- Pd5Bi (space group Cmme): HSE06 hybrid DFT ΔH_f -0.3 eV per atom
- Ta3WS6 (space group R3): TM (remark: doubtful: it includes the strain energy of another functional's geometry) ΔH_f -0.8 eV per atom